G0W0@ωB97X-D3(BJ)//ωB97X-D3(BJ) gives gaseous Ni(OH)(dmamp) (name: (1-dimethylamino-2-methyl-2-propoxo)(hydroxo)nickel) (remark: not checked against measurements) a binding energy of occupied level 25 (counted from the highest, with levels of like energy grouped) of 13.6 eV, a binding energy of occupied level 26 (counted from the highest, with levels of like energy grouped) of 13.7 eV, a binding energy of occupied level 27 (counted from the highest, with levels of like energy grouped) of 14.3 eV, a binding energy of occupied level 28 (counted from the highest, with levels of like energy grouped) of 14.5 eV, a binding energy of occupied level 29 (counted from the highest, with levels of like energy grouped) of 14.5 eV and a binding energy of occupied level 30 (counted from the highest, with levels of like energy grouped) of 14.9 eV. G0W0@ωB97X-D3(BJ)//ωB97X-D3(BJ) predicts that gaseous Ir(EtCp)(CO)2 (name: dicarbonyl(ethylcyclopentadienyl)iridium) (remark: not checked against measurements) has a binding energy of occupied level 25 (counted from the highest, with levels of like energy grouped) of 27.7 eV and a binding energy of occupied level 26 (counted from the highest, with levels of like energy grouped) of 33.9 eV. G0W0@ωB97X-D3(BJ)//ωB97X-D3(BJ) gives gaseous WO2(NEt2)2 (name: bis(diethylamido)dioxotungsten) (remark: not checked against measurements) a binding energy of occupied level 25 (counted from the highest, with levels of like energy grouped) of 26.8 eV, a binding energy of occupied level 26 (counted from the highest, with levels of like energy grouped) of 27.3 eV, a binding energy of occupied level 27 (counted from the highest, with levels of like energy grouped) of 27.7 eV and a binding energy of occupied level 28 (counted from the highest, with levels of like energy grouped) of 27.9 eV. G0W0@ωB97X-D3(BJ)//ωB97X-D3(BJ) predicts that gaseous Fe(cod) (name: (1,5-cyclooctadiene)iron) (remark: not checked against measurements; spin-contaminated) has a binding energy of occupied level 25 (counted from the highest, with levels of like energy grouped) of 16.0 eV, a binding energy of occupied level 26 (counted from the highest, with levels of like energy grouped) of 16.8 eV, a binding energy of occupied level 27 (counted from the highest, with levels of like energy grouped) of 17.7 eV, a binding energy of occupied level 28 (counted from the highest, with levels of like energy grouped) of 19.1 eV, a binding energy of occupied level 29 (counted from the highest, with levels of like energy grouped) of 21.0 eV and a binding energy of occupied level 30 (counted from the highest, with levels of like energy grouped) of 21.6 eV.